S-site I in free-standing 1T-HfS<sub>2</sub> single layer / HSE (remark: a shallow level, mostly set by the cell's size; depends on the cell's size; such values missed their lab check) / donor level (+1/0) above E<sub>v</sub> 1.90 eV / donor level (+1/0) below E<sub>c</sub> 0.29 eV / ε(+1/0) vs. vacuum -5.16 eV
electron-impact ion-pair formation from gas-phase SnOBr giving SnBr⁺ and O⁻ / ωB97M-V//ωB97X-D3(BJ) (remark: not checked against measurements) / reaction threshold energy from thermochemistry at 0 K 8.98 eV
O<sub>2</sub> adsorbed on the Ir (111) facet / detailed balance with unit sticking on r2SCAN+rVV10//rev-vdW-DF2 (remark: the same calculation in rev-vdW-DF2 missed its lab check on binding energies) / log10(k<sub>des</sub>/s⁻¹) at 200 °C 0.8 / log10(k<sub>des</sub>/s⁻¹) at 300 °C 3.6 / log10(k<sub>des</sub>/s⁻¹) at 400 °C 5.5
monoclinic HfO2 (P21/c), Te on O's site, on the O site with 3 Hf neighbours at a mean 2.08 Å, net spin 1 μB at charge +1 and 0 μB at charge 0 / HSE (remark: it has rearranged away from the named sites; one charge is never the lowest (negative U)) / donor level (+1/0) above E<sub>v</sub> 2.67 eV / donor level (+1/0) below E<sub>c</sub> 3.05 eV
substrate-free Hf<sub>0.5</sub>Zr<sub>0.5</sub>O<sub>2</sub> film 2 cation layers thick, cut parallel to the (001) plane of the monoclinic P21/c crystal, Hf and Zr in alternate planes, with 2 H2O taken up on each face per 27 Å² cell / HSE06 on r2SCAN+rVV10 geometries (remark: not checked against measurements; sensitive to the arrangement of H) / unsigned vacuum potential jump ΔV<sub>vac</sub> between opposite faces 0.26 eV / change in ionization potential relative to the bare film (from the bulk VBM, averaged over both surfaces) -1.03 eV
amorphous Al2O3 on amorphous In3GaZn2O8, O atom (bonded to 1 H at 1.02 Å and 2 Al at 1.75 to 1.81 Å; bonded to the added H; 3.6 Å into the amorphous Al2O3 from the interface) at interstitial H (charge +1; 4.1 Å into the amorphous Al2O3 from the interface) in a stack / PBEsol ΔSCF on HSE06 geometries (remark: atoms' shifts narrowly missed their lab check; one small model of the interface; includes a wider rearrangement of the stack) / O 1s core-level shift relative to the same atom in the defect-free structure 1.52 eV / initial-state component of the O 1s CLS vs. the same atom in the defect-free cell 1.24 eV / final-state (screening) contribution to the O 1s binding energy shift relative to the same atom in the defect-free structure 0.28 eV
C-type scandium oxide, N substitutional on O (N<sub>O</sub>), in its lowest form at each charge / HSE (remark: the supercell may bias an open shell's anisotropy; not checked against measurements) / minimum principal component of the elastic dipole tensor, charge state +2, Fermi level at the valence band maximum (positive for expansion) 0.1 eV / elastic dipole P<sub>mid</sub> (intermediate eigenvalue, positive for outward expansion of the crystal), charge +2, E<sub>F</sub> = VBM 6.1 eV / largest principal elastic dipole component, q = +2, Fermi level referenced to and set at the VBM (positive sign for lattice dilation) 12.7 eV
zinc-blende GaSb (F-43m), Na on Ga's site / HSE (remark: this charge state isn't settled) / nearest-neighbour Na–Sb distance, charge state 0 2.91 Å / displacement of Na from the lattice site in charge state 0 1.24 Å / nearest-neighbour Na–Ga distance, charge state -2 2.88 Å / displacement of Na from the lattice site in charge state -2 2.32 Å